Calculated properties

crystal & symmetry & system & theory & remark & result \\
\hline
CoNi$_{3}$Al$_{2}$ & P2/m & - & HISS & doubtful: it relaxed to a cell whose proportions differ from the given one's by over 8% & DOS near E$_{F}$ (about ±0.2 eV) 0.181 states/eV per atom; electron spin polarization in an energy window around E$_{F}$ 19.69 %; maximum site-projected spin moment 1.899 Bohr magnetons \\
Y3PdZn2 & P-3m1 & - & HSE06 & - & C$_{33}$ 121.4 GPa; C$_{44}$ 32.32 GPa; Hill-averaged Poisson ratio 0.291; longitudinal sound velocity v$_{l}$ (polycrystalline) 4.329 km/s; transverse wave speed c$_{T}$ in a polycrystalline solid 2.350 km/s; Debye temperature from elastic wave velocities 276.4 K \\
hP12-tungsten diboride & P6$_{3}$/mmc & - & LDA (VWN) & - & DOS near E$_{F}$ (about ±0.4 eV) 0.274 states/eV per atom \\
Ba$_{4}$BiTe$_{2}$Br & I4/mmm & - & PET-OMat-S (machine-learned potential) & - & isotropic shear modulus μ (Hill approximation) 14.22 GPa; Hill-averaged Young's modulus 35.80 GPa; C$_{11}$ 62.13 GPa; C$_{12}$ 8.68 GPa; C$_{13}$ 8.29 GPa; C$_{33}$ 48.92 GPa \\
Al$_{2}$AsSb & R3m & under uniaxial strain of -1% in the [11$\bar{2}$0] direction & r2SCAN & - & lattice parameter a 4.191 Å; lattice parameter c 20.63 Å; volumetric mass density 4.004 g/cm³; mean nearest-neighbour distance 2.514 Å; shortest bond length from As to its first coordination sphere 2.463 Å; maximum distance from As to its first-shell neighbors 2.532 Å \\
terbium ruthenium boride (TbRu2B2) & I4/mmm & in the TbFe2B2 lattice & MACE-MPA-0 (machine-learned potential) & without LO-TO splitting & ω$_{max}$(Γ) 524 1/cm \\
Ti$_{3}$VW$_{2}$Rh$_{3}$Ga$_{3}$ & Imm2 & - & MACE-MPA-0 (machine-learned potential) & not the ground state & isotropic shear modulus μ (Hill approximation) 82.70 GPa; Hill-averaged Young's modulus 219.9 GPa; highest Γ-point phonon frequency of the simulation cell 270.1 1/cm; mixing enthalpy with respect to F$\bar{4}$3m TiVRhGa and F$\bar{4}$3m TiWRhGa -2.369 meV per atom; Hill-averaged Poisson ratio 0.330; longitudinal sound velocity v$_{l}$ (polycrystalline) 5.643 km/s \\
BaO$_{3}$ & Aea2 & under 5 GPa & r2SCAN & - & V/N 15 A^3/atom \\
Zr$_{8}$Co$_{2}$NiPd & P422 & - & LDA & - & DOS near E$_{F}$ (about ±0.4 eV) 1.139 states/eV per atom; mixing enthalpy with respect to I422 Zr$_{4}$CoNi and I422 Zr$_{4}$CoPd -3.491 meV per atom \\
CaIn$_{2}$O$_{4}$ (calcium indate) & Fd$\bar{3}$m & - & r2SCAN & without LO-TO splitting & ω$_{max}$(Γ) 598 1/cm \\
AgAuPbO2 & C2/c & - & MACE-MPA-0 (machine-learned potential) & - & B$_{0}$ 41 GPa \\
Ga$_{3}$BP$_{4}$ & R3m & under uniaxial strain of +1% in the [0001] direction & PBEsol & doubtful & mean electronic dielectric constant ε$_{∞}$ 10.77; directionally averaged long-wavelength refractive index 3.281 \\